DFT results

| formula | space group | case | method | result | expt. |
|---|---|---|---|---|---|
| Rb2SrZn2S4 | C2/m | - | DFT-LDA | volume 24.6 Å³/atom | - |
| trigonal ZrSnTiS6 | P-31c | on the lattice of TiSnPtS6 | HSE | calculated smallest direct gap 1.645 eV | - |
| C54 TiGe2 | Fddd | +2% uniaxial strain along [100] | SevenNet-0 (machine-learned potential) | energy relative to the unstrained cell 1.465 meV/atom; uniaxial stress, positive in tension 1.466 GPa | - |
| hexagonal AgHF2 | P63/mmc | - | GLLB-SC | calculated band gap 4.75 eV | - |
| GaAl4N2As3 | R3m | - | mBEEF | calculated band gap 0.00 eV | - |
| rhombohedral SnMgO3 | R32 | - | HSE06@PBE | calculated band gap 3.95 eV | SnMgO3 (phase not stated): optical gap 3.38 eV (film, direct allowed, spray-deposited from 1:1 Mg:Sn solution, annealed at 500 C, Tauc plot) |
| tetragonal AlGaAu2Y | P4/nmm | +1.6% biaxial strain in the (001) plane, other dimensions held | r²SCAN | mean distance to the nearest neighbour 2.691 Å; shortest distance from Y to its first shell of neighbours 3.283 Å; longest distance from Y to its first shell of neighbours 3.485 Å | - |
| tetragonal SnZr2 | P4/nmm | on the lattice of Zr2Ge | r²SCAN | elastic constant C33 333.9 GPa; elastic constant C44 53.26 GPa; Poisson's ratio (Hill average) 0.384 | - |
| rhombohedral Co2Ir2Ru3 | R-3m | - | MACE-MPA-0 (machine-learned potential) | lowest optical phonon at the zone centre (negative if imaginary) 52.78 cm⁻¹ | - |
| monoclinic AuKTeSe2 | C2/c | - | HSE | calculated smallest direct gap 1.623 eV; hole mass (harmonic mean over directions) 0.467 m_e | - |
| monoclinic Ni2GeSi | P21 | - | r²SCAN | density of states within about 0.2 eV of the Fermi level 0.351 states/eV per atom | - |
| trigonal Ag3Co6Ru | P3m1 | - | MACE-MPA-0 (machine-learned potential) | bulk modulus 152 GPa | - |